Calculated properties

## Cmcm ZrSi2(010) on I-42m Zr3GeO8(001)
r²SCAN+rVV10 with HSE06 band edges results
remark: this method failed a lab check: a barrier's change between two metals on one substrate
Schottky barrier to the conduction band: 0.68 eV
Schottky barrier to the valence band: 5.03 eV

## MnSb(10-10) [P6_3/mmc]/BaTiO3(11-20) [R3m] interface
r²SCAN+rVV10 results
smallest cross-interface atomic separation: 1.87 Å
interface dipole: 1.11 eV

## Al0.5Ga0.5As0.875Sb0.125/GaAs heterostructure grown on GaAs(001)
HSE06+SOC results
conduction band offset (GaAs relative to Al0.5Ga0.5As0.875Sb0.125): -0.316 eV
valence band offset (Al0.5Ga0.5As0.875Sb0.125 relative to GaAs): -0.041 eV
calculated bandgap of Al0.5Ga0.5As0.875Sb0.125: 1.662 eV
calculated bandgap of GaAs: 1.304 eV

## Pn-3m Cu2O(110) on R-3m RbPrSe2(10-14)
r²SCAN+rVV10 with HSE06 band edges results
remark: 4f levels left out
valence band offset (Cu2O relative to RbPrSe2): 0.23 eV
conduction band offset (Cu2O relative to RbPrSe2): -0.33 eV

## P63/mcm Zr5Ge3(0001) on P-3m1 SrMg2Sb2(0001)
r²SCAN+rVV10 results
remark: this method failed a lab check: work of separation
work of separation per unit area: 2.39 J m-2

## ZnO(0001) with a Sc3Si5 overlayer
r²SCAN with HSE06 band edges results
remark: this method failed its lab check
Schottky barrier to the conduction band: -1.22 eV
Schottky barrier to the valence band: 3.71 eV

## TiN(001) on Al2O3(0001) (corundum structure)
r²SCAN+rVV10 results
interlayer distance at the interface: 2.18 Å

## Pd(111) [Fm-3m]/ZnTiO3(10-14) [R-3] interface
r²SCAN+rVV10 results
smallest cross-interface atomic separation: 2.00 Å
interface dipole: -0.17 eV

## CuBr(110) [F-43m]/GaP(110) [F-43m] heterojunction
r²SCAN+rVV10 with dielectric-dependent hybrid r²SCAN band edges results
remark: not checked against measurements
valence band offset (CuBr relative to GaP): -0.37 eV
conduction band offset (CuBr relative to GaP): 0.00 eV

## Fd-3m PrMg2(111) on Pn-3m Cu2O(111)
r²SCAN+rVV10 with HSE06 band edges results
remark: this method failed a lab check: a barrier's change between two metals on one substrate; 4f levels left out
Schottky barrier to the conduction band: 0.33 eV
Schottky barrier to the valence band: 1.62 eV

## NiSi2(111) [Fm-3m]/PdSe(100) [P4_2/mbc] interface
r²SCAN+rVV10 results
smallest cross-interface atomic separation: 2.33 Å
interface dipole: -0.70 eV

## a-Sn0.9Hf0.1O1.22N0.52/GaN
r²SCAN results
remark: a learned potential made the glass
mass density of the insulator: 6.397 g/cm³

## Si(110) with an Y3Si5 overlayer, with interfacial Zn
r²SCAN results
interface energy per unit area: 0.88 J m-2

## La occupying the Si site at the SiO2/Si(001) boundary, rough model, 1.69×10¹⁴ cm⁻²
HSE results
remark: a lone dopant may differ; an idealized interface; this method failed its lab check
dopant-induced potential step at the SiO2/Si interface (positive when SiO2 bands rise relative to Si): -1.13 eV

## ZnS(110) [F-43m]/Sr2SnS4(100) [Ama2] interface
r²SCAN+rVV10 results
work of separation per unit area: 0.49 J m-2
smallest cross-interface atomic separation: 2.39 Å
interface dipole: 1.73 eV

## Ti3Tl electrode on a-HfO2
r²SCAN results
remark: a learned potential made the glass; this method failed a lab check: effective work function on HfO₂
gate electrode EWF: 3.682 eV

## Pt3Sn(111)/GeO2(110) (rutile type)
r²SCAN+rVV10 with HSE06 band edges results
Schottky barrier to the conduction band: 1.38 eV

## 2D heterostructure WS2/SnSe
r²SCAN+rVV10 results
areal binding energy: 20.09 meV/Å^2
van der Waals gap: 3.336 Å
interface dipole: 0.062 eV

## crystalline Pt3Sc electrode on a-Al2O3
r²SCAN results
remark: a learned potential made the glass
Φm of the separated electrode: 3.959 eV
ideal work of separation with unrelaxed surfaces: 2.670 J m-2

## Fe3Al electrode on a-Al2O3
r²SCAN with HSE06 band edges results
remark: a learned potential made the glass; doubtful
Schottky barrier to the valence band: 4.281 eV

## amorphous Ta0.6Dy0.4O2.1 on 4H-SiC
r²SCAN results
remark: a learned potential made the glass
mass density of the insulator: 7.640 g/cm³
gate dielectric optical permittivity ε_opt: 3.788

## Al(111)/fluorite-type NiSi2(111)
r²SCAN+rVV10 results
interlayer distance at the interface: 2.12 Å

## Si0.5Ge0.5 on Ge(001) with a substitutional Sn impurity (Ge or Si site) at the interface, 1.55×10¹⁴ cm⁻²
r²SCAN results
remark: the alloy is an ordered stand-in
energy on the substitutional site in the interior of Ge relative to the main interface site: 0.02 eV
E(Ge site, 6th atomic layer of Ge) − E(main interface site): 0.02 eV
ΔE (substituting for Ge in Ge atomic layer 3, relative to the main interface site): 0.01 eV
substitutional impurity energy in the second atomic plane of germanium, referenced to the principal interface site: 0.00 eV
relative energy when substituting for Ge in the first Ge atomic layer (main interface site = 0): 0.02 eV
energy on the Ge site in the first atomic layer of Si0.5Ge0.5 relative to the main interface site: 0.01 eV

## Ti3AlN(110) [Pm-3m]/Ti9Se2(010) [Pbam] interface
r²SCAN+rVV10 results
work of separation per unit area: 3.22 J m-2
smallest cross-interface atomic separation: 2.53 Å
contact potential difference V_CPD: -0.57 eV

## ZnS(10-10) [P6_3mc]/Ag2ZnSiS4(010) [Pc] heterojunction
r²SCAN+rVV10 with HSE06 band edges results
valence band offset (ZnS relative to Ag2ZnSiS4): -0.10 eV
conduction band offset (ZnS relative to Ag2ZnSiS4): 0.36 eV

## W5Si3 on Ga2AsSb(001)
r²SCAN results
interface energy per unit area: 1.40 J m-2

## TiN(100) [Fm-3m]/MnO(100) [Fm-3m] interface
r²SCAN+rVV10 with HSE06 band edges results
remark: this method failed a lab check: a barrier's change between two metals on one substrate
Schottky barrier to the conduction band: 0.63 eV
Schottky barrier to the valence band: 2.38 eV

## substitutional Pt on the Au site at the Au(001)/β-Ga2O3(100) interface, 2.83×10¹⁴ cm⁻²
r²SCAN results
remark: an idealized interface; this method failed its lab check on Si and Ge
energy change on moving the impurity from bulk gold to the interface: 0.07 eV
n-type SBH modulation by the interfacial dopant, relative to the undoped contact: 0.01 eV

## Sc3Si5(11-20)/Si(001) junction with Pt replacing Sc at the interface, 1.12×10¹⁴ cm⁻²
HSE results
remark: another sort of site lies lower; an idealized interface; the same calculation in r2SCAN failed its lab check
n-type Schottky barrier height: 0.26 eV
ΦBp: 0.89 eV

## ZnO(0001) with an YCo5 overlayer
r²SCAN with HSE06 band edges results
remark: this method failed its lab check
Schottky barrier to the conduction band: -0.08 eV
Schottky barrier to the valence band: 2.58 eV

## Pt3Sn(111) on ZrO2(101) (tetragonal zirconia structure)
r²SCAN+rVV10 results
interlayer distance at the interface: 2.16 Å

## HfRu(110) [Pm-3m]/CoB(210) [Pnma] interface
r²SCAN+rVV10 results
work of separation per unit area: 4.40 J m-2
smallest cross-interface atomic separation: 2.10 Å
contact potential difference V_CPD: -0.99 eV